Computed values

## NbS2Cl2, sheet
r2SCAN results
computed lowest direct bandgap: 1.962 eV